Calculated properties

Task: estimate the ωB97M-V with measured sublimation enthalpies result for WF₆ + 3/4 Si₂H₆ → W + 3/2 SiF₄ + 9/4 H₂ (solid W, all other species gaseous) (remark: this method missed its lab check).
Answer: reaction enthalpy ΔH at T = 298 K -6.42 eV

Q: What does ωB97M-V with measured sublimation enthalpies give for the reaction Mo(N(CH3)2)4(g) + 4 NH3(g) → Mo(s) + 8 HCN(g) + 14 H2(g) (remark: this method missed its lab check)?
A: The reaction enthalpy ΔH at T = 298 K is 12.46 eV.

Task: estimate the ωB97M-V with measured sublimation enthalpies and rev-vdW-DF2's formation energy of the solid result for the reaction 2 Ni(iPr-dad)2(g) + 3 AlI3(g) → Ni2Al3(s) + 8 CH3CCH(g) + 8 HCN(g) + 15/2 H2(g) + 9 HI(g) (iPr-dad: 1,4-diisopropyl-1,4-diazabutadiene) (remark: this method missed its lab check).
Answer: reaction enthalpy ΔH at T = 298 K 32.18 eV

Task: estimate the ωB97M-V with measured sublimation enthalpies result for the reaction Ru(Me-amd)2(CO)2(g) + 1/2 O2(g) → Ru(s) + 2 CH3NC(CH3)NCH2(g) + 2 CO(g) + H2O(g) (Me-amd: N,N'-dimethylacetamidinate) (remark: this method missed its lab check).
Answer: reaction enthalpy ΔH at T = 298 K 0.62 eV

Q: What does ωB97M(2) with measured sublimation enthalpies and rev-vdW-DF2's formation energy of the solid give for the reaction Co(iPr-amd)2(g) + 2 SiH4(g) → CoSi2(s) + 2 HiPr-amd(g) + 3 H2(g) (HiPr-amd: N,N'-diisopropylacetamidine, iPr-amd: N,N'-diisopropylacetamidinate) (remark: the same calculation in ωB97M-V missed its lab check)?
A: The reaction enthalpy ΔH at T = 298 K is -2.73 eV.

Q: What does CCSD(T) with measured sublimation enthalpies and rev-vdW-DF2's formation energy of the solid give for the reaction Sc(N(CH3)2)3(g) + SiH3CH3(g) → ScSi(s) + 3 CH3NCH2(g) + 5/2 H2(g) + CH4(g)?
A: The reaction enthalpy ΔH at T = 298 K is 2.00 eV.

Q: What does ωB97M-V with measured sublimation enthalpies and rev-vdW-DF2's formation energy of the solid give for the reaction Sc(Me-amd)Cp2(g) + 3 [AlCl3]2(g) + 8 H2(g) → Al3Sc(s) + Al(Me-amd)Cl2(g) + 2 AlCp(g) + 16 HCl(g) (Me-amd: N,N'-dimethylacetamidinate) (remark: this method missed its lab check)?
A: The reaction enthalpy ΔH at T = 298 K is 22.51 eV.